{"formula": "ordered Ge₀.₅Sn₀.₂₅Si₀.₂₅O₂", "sg": "P1", "case": "1/1 superlattice", "xc": "MACE-MPA-0 (machine-learned potential)", "elastic Debye temperature [K]": 324.5}